{"formula": "W", "sg": "Pm-3n", "case": "(311) surface, 4.4 Å film", "xc": "r2SCAN+SOC", "remark": "doubtful: it includes the strain energy of another functional's geometry", "surface energy σ [J/m2]": 3.72, "measured": "W (Im-3m): mean surface energy = 2.9 J/m² (crystal-vapor)"}
{"formula": "As₂BaHf(112̄0)", "sg": "R3̄m, No. 166", "case": "slab thickness = 6.0 Å", "xc": "HSE06", "remark": "doubtful: it includes the strain energy of another functional's geometry", "surface energy σ [J/m2]": 0.92}
{"formula": "CN₄Ti₅(110)", "sg": "I4/mmm, No. 139", "case": "slab thickness = 6.3 Å", "xc": "HSE06", "remark": "doubtful: it includes the strain energy of another functional's geometry", "surface energy σ [J/m2]": 1.46}
{"formula": "Mg₅Ga₂ (pentamagnesium digallide)", "sg": "C2/c, No. 15", "case": "(001) slab, slab thickness = 11.3 Å", "xc": "HSE12s", "remark": "doubtful: it includes the strain energy of another functional's geometry", "surface energy σ [J/m2]": 0.79}
{"formula": "rutile VO2", "sg": "P42/mnm", "case": "(100) surface, 9.1 Å film", "xc": "r²SCAN", "surface energy σ [J/m2]": 0.75}
{"formula": "ZrCo6Si6", "sg": "P6/mmm", "case": "(10-11) surface, 11.0 Å film", "xc": "WC", "remark": "doubtful: it includes the strain energy of another functional's geometry", "surface energy σ [J/m2]": 2.40}
{"formula": "Sc2Si3", "sg": "Fdd2", "case": "(100) surface, 9.0 Å film", "xc": "MS1", "remark": "doubtful: it includes the strain energy of another functional's geometry", "surface energy σ [J/m2]": 1.08}
{"formula": "AuGaZr(010)", "sg": "Pnma, No. 62", "case": "slab thickness = 8.0 Å", "xc": "PBEsol", "surface energy σ [J/m2]": 2.02}
{"formula": "Hf3Ge2", "sg": "P4/mbm", "case": "(101) surface, 8.1 Å film", "xc": "r²SCAN", "surface energy σ [J/m2]": 2.24}
{"formula": "GePtYb(001)", "sg": "Pnma, No. 62", "case": "slab thickness = 3.7 Å", "xc": "r²SCAN", "surface energy σ [J/m2]": 1.24}
{"formula": "BaAl₂S₄ (barium thioaluminate)", "sg": "I422, No. 97", "case": "(100) slab, slab thickness = 3.8 Å", "xc": "r²SCAN", "surface energy σ [J/m2]": 0.29}
{"formula": "Ag₂HgS₃SnTe(010)", "sg": "Cm, No. 8", "case": "slab thickness = 16.3 Å", "xc": "BEEF-vdW", "remark": "doubtful: it includes the strain energy of another functional's geometry", "surface energy σ [J/m2]": 0.23}
{"formula": "Np", "sg": "P4/nmm", "case": "(100) surface, 11.4 Å film", "xc": "r2SCAN+SOC", "remark": "doubtful: it includes the strain energy of another functional's geometry", "surface energy σ [J/m2]": 1.95}
{"formula": "As₃GaIn₃P(010)", "sg": "Cm, No. 8", "case": "slab thickness = 6.3 Å", "xc": "r²SCAN", "surface energy σ [J/m2]": 0.65}
{"formula": "ReO3", "sg": "P6/mmm", "case": "(10-10) surface, 6.2 Å film", "xc": "vdW-DF-cx", "remark": "doubtful: it includes the strain energy of another functional's geometry", "surface energy σ [J/m2]": 1.14}
{"formula": "B₂V₂Zr(100)", "sg": "I4/mmm, No. 139", "case": "slab thickness = 5.1 Å", "xc": "mBEEF", "remark": "doubtful: it includes the strain energy of another functional's geometry", "surface energy σ [J/m2]": 2.97}